DFT results

r²SCAN+rVV10 predicts that the band of the Si-H stretch of SiH bonded to three Si (one mode per cell) at the reacting site after the step BH3(g) + H* → BH2* + H2(g) (at a surface Ge atom next to Si) on H-passivated Si(001)-2×1 (supercell cross-section 2.4 nm²) (remark: the product may have lower forms) has a harmonic frequency of 2187 cm⁻¹, a ν_anh (Morse estimate) of 2108 cm⁻¹ and an ω_harm (D in place of H) of 1573 cm⁻¹.
r²SCAN+rVV10 gives the band of the C-C stretch of CH3 bonded to C (mixed with the wag of CH2 bonded to C and Si; one mode per cell) at the reacting site after the step N-H* + Si(nPr)Cl3 → N-Si(nPr)Cl2* + HCl on (0001) surface of β-Si3N4 bearing 6.0 NH2 and 6.0 NH per square nanometer (supercell cross-section 1.5 nm²) (remark: such values missed their lab check in r2SCAN+rVV10; the product may have lower forms) a harmonic frequency of 1048 cm⁻¹.
rev-vdW-DF2 gives the band of the antisymmetric N-C stretch of CH3 bonded to N (mixed with the rock of CH3 bonded to N; one mode per cell) at the reacting site before the step O-H* + O-Hf(C5H5)(NMe2)2* → (O)2Hf(C5H5)(NMe2)* + HNMe2 (earlier: HfCp(NMe2)3 binds at O-H and loses NMe2 as HNMe2) on amorphous SiO2 with 4.1 OH per nm² (1.5 nm² cell) (remark: such values missed their lab check in r2SCAN+rVV10; one small patch, and a learned potential made the glass) a harmonic frequency of 1135 cm⁻¹.
RPBE at r²SCAN's lattice gives C_{i}-B_{Si} in 4H-silicon carbide (4H polytype, charge 0, Cs symmetry, local vibrational mode: the 3rd highest of 5) a harmonic vibrational frequency of 1060 cm⁻¹.
PBEsol at r²SCAN's lattice gives La_{Al}-C_{O} in corundum (alumina) (charge 0, C1 symmetry, local vibrational mode: the 2nd highest of 2, mainly a stretch of Al-C) (remark: its lab check passed, but had no case like this; may lie within the host's longitudinal optical band) a harmonic vibrational frequency of 873 cm⁻¹.
PBEsol at r²SCAN's lattice predicts that Sc_{Hf}-C_{O} in m-hafnium oxide (charge +3, at a 3-fold site of O, C1 symmetry, local vibrational mode: the 2nd highest of 3, an asymmetric O-C-O stretch) (remark: its lab check passed, but had no case like this) has a harmonic vibrational frequency of 1047 cm⁻¹.